Computed values

Compound; Symmetry; System; Method; Remark; Result
a-InGaZnO4 cooled at a rate of 270 × 10¹² K/s; -; "O atom (bonded to 2 In and 1 Ga; 3.26 Å from the defect) at an O vacancy holding one H (charge +1; as H on metal; the missing O was bonded to 2 In and 2 Zn; nearest metals Zn at 1.7 Å, Zn at 2.0 Å, In at 2.1 Å, In at 3.0 Å and In at 3.5 Å)"; r²SCAN; "such values missed their lab check; a learned potential made the glass"; "¹⁷O quadrupole coupling constant (C_Q) 4.75 MHz; electric-field-gradient (EFG) asymmetry η 0.33"
(2×2) phase of fcc-site O on Ir(111) at 1/4 ML coverage; -; "surface Ir atom (bonded to 9 Ir, and to Cl of the adsorbate; 1.2 Å below the adsorbate-free surface's top heavy atom; one of 3 alike) beside reacted TaCl5 (split into Cl4Ta (on Ir and O) and Cl (on Ir)), adsorbed at an areal density of 0.98/nm²"; PBEsol ΔSCF on r2SCAN+rVV10 geometries; "its lab check passed, but had no case like this; other products may be lower"; "binding energy Eb of the iridium 4f7/2 level with respect to the Fermi energy after calibration to one experimental line 60.54 eV; Ir 4f7/2 relative binding energy (substrate line set to zero) -0.27 eV"
monoclinic HfO2; -; Li dopant on a Hf site; r2SCAN with HSE06 band edges + a polaron self-interaction correction; "a charge may not be stable; such peaks were too low in GaN"; photoluminescence peak energy for radiative recombination of a conduction-band electron with the defect in charge state -2 2.87 eV
orthorhombic LuSi; Cmcm; monocrystalline with (101) top facet, current flow along [10-1], zero surface specularity; r2SCAN + a Boltzmann size-effect model; "not checked against measurements; its bulk resistivity comes from a calculation that missed its lab check"; "295 K resistivity of a square nanowire, 5 nm × 5 nm cross-section 91.0 μΩ·cm; 295 K resistivity of a square nanowire, 10 nm × 10 nm cross-section 62.3 μΩ·cm; 295 K resistivity of a square nanowire, 20 nm × 20 nm cross-section 47.3 μΩ·cm"
ZnO; -; interstitial F atom, N_defect = 1e20 cm^-3, charge state -1, free-carrier scattering omitted; r2SCAN + T-matrix and Boltzmann transport; "this method missed its lab check on dopants that give free carriers; the defect's scattering is probably a little low"; "avg. phonon-defect relaxation rate 1/τ_def (f = 1.5 THz) 2.4 ns⁻¹; avg. phonon-defect relaxation rate 1/τ_def (f = 2 THz) 7.1 ns⁻¹; avg. phonon-defect relaxation rate 1/τ_def (f = 3 THz) 43 ns⁻¹; avg. phonon-defect relaxation rate 1/τ_def (f = 4 THz) 58 ns⁻¹"
gas-phase reaction Pt(CO)3(NH3) → Pt(CO)2(NH3) + CO; -; -; PBE0-D3(BJ); not checked against measurements; "ΔH_diss(298 K) of the bond 74.8 kJ mol⁻¹; entropy change of the reaction at 298 K and 1 bar 155 J/(mol K)"
alpha-Al2O3; -; P dopant on an Al site, N↑ − N↓ equivalent to 1 μB at q = -3 and 0 μB at q = -4; r²SCAN; "one charge is never the lowest (negative U); an unsure charge correction; this method missed its lab check"; "(3-/4-) transition level above the valence band 6.39 eV; (3-/4-) transition level below the conduction band 0.76 eV"
MgO in the rock-salt structure; -; single-domain I4/mmm film, (001) orientation, biaxial strain of -1%, a ≤ b in pseudocubic notation, fixed cell at 0 K; LDA; "not checked against measurements; r2SCAN+rVV10 misses the rise in permittivity seen in real (Be,Mg)O films"; "mean static relative permittivity 9.13; static out-of-plane permittivity 10.4; static κ along the a axis 8.50; b-axis static dielectric constant 8.50; static εr along c 10.4"
TaF(ads) + H(ads) → Ta(ads) + HF(ads) on Si-terminated TaSi2(10-12); -; -; RPBE//rev-vdW-DF2; "only an estimate, as no saddle converged; the top lies below the separated reactants or products"; barrier height from the separately adsorbed reactants 2.45 eV
rutile TiO2; -; Fe dopant on a Ti site, charge +2, spin 2, about Cs symmetry, nucleus: O with 1 Fe at 1.90 Å and 2 Ti at 2.21 to 2.23 Å, 1.9 Å from the atom with the most spin; HSE06; -; "a_iso(¹⁷O) -15.0 MHz; uniaxial hyperfine constant b of the oxygen-17 nucleus (A∥ = a + 2b) -31.4 MHz; electric quadrupole interaction constant eQV_zz/h of O-17 -11.6 MHz; EFG asymmetry (Vxx − Vyy)/Vzz 0.78; net spin within the atom's Voronoi cell 0.819 electrons; s-orbital spin population in the atom's PAW sphere 0.013 electrons"
sinoite (Si2ON2); -; interstitial Ni atom; r²SCAN; -; "Bader charge of the Ni atom in charge state +2 1.21 e; Bader charge of the Ni atom in charge state +1 0.69 e; Bader charge of the Ni atom in charge state 0 0.13 e; Bader charge of the Ni atom in charge state -1 -0.34 e; Bader charge of the Ni atom in charge state -2 -0.80 e"
amorphous SiO2 with 4.1 OH per nm²; -; reaction benzotriazole → C6H4N3* + H* (by N-H scission, opening one of the surface's Si-O bonds), 1.45 nm² cell; ωB97M-V//r2SCAN+rVV10; "r2SCAN+rVV10 missed its lab check on barriers; one patch of a glass that a learned potential made; the slab has a lower form"; "ETS − EIS, with the adsorbed state as initial state (IS) 2.00 eV; apparent barrier (transition state vs. separated reactants) 0.57 eV"
(0001) surface of titanium carrying 7.6 F per nm² on the terrace; -; etch step *TiF + *F → TiF2(g) (the Ti is an adatom, and takes F from the terrace), surface area of 1.19 nm² per cell; r2SCAN+rVV10; "not checked against measurements; its electronic state is in doubt; r2SCAN+rVV10's magnetism here may be an artefact; the initial surface has a lower form; the open-shell product is less sure"; overall energy barrier, desorption included (largest energy rise from any state to any later state) 4.26 eV
amorphous SiO2 with one OH group to six Si (modelled as Si36O75H6); -; reaction Si-OH + HCl → Si-Cl + H2O of one molecule with one Si-OH bond, at one 1.62 Å bond picked as typical, with the attacked Si bonded to 4 O, and the leaving O to 1 H and 1 Si at an angle of 114° to the bond; r2SCAN on r2SCAN+rVV10 geometries; "barely checked against measurements; the glass is a bond-switching model; probably about 0.2 eV too low, to judge by coupled cluster on molecules; the highest of 2 saddles"; "transition-state energy relative to the gas-phase molecule and pristine glass 1.17 eV; activation energy relative to the molecule's lowest-energy state next to the bond 1.42 eV"
trigonal Pt2Al3; P-3m1; Al self-interstitial, interstitial void site, not a split interstitial, lowest-energy configuration found; RPBE + dilute-defect thermodynamics with r2SCAN vibrations; not checked against measurements; "lg cd at thermal equilibrium, 400 °C, stoichiometric material, cd per lattice site -9.8; log10 of the equilibrium defect concentration per lattice site at 400 °C with 0.2 at.% excess Al -6.1; log10 of the equilibrium defect concentration per lattice site at 400 °C with 0.2 at.% excess Pt -14.7"
unsupported (201) nanosheet comprising 5 cationic layers of antipolar Pbca-ZrO2; -; hkl relative to a 10.1 Å × 5.3 Å × 5.1 Å cell, unpassivated; r2SCAN+rVV10; "not checked against measurements; it may have no barrier to the lower form; only metastable; the k-mesh can miss a band edge"; "ionization potential (IP) at the face with the higher vacuum level 6.25 eV; ionisation energy on the lower-vacuum-level side 5.97 eV; electron affinity (EA) at the higher-vacuum-level face 2.57 eV; lower-vacuum-level-side electron affinity 2.29 eV; calculated energy band gap (counting any surface states) 3.68 eV"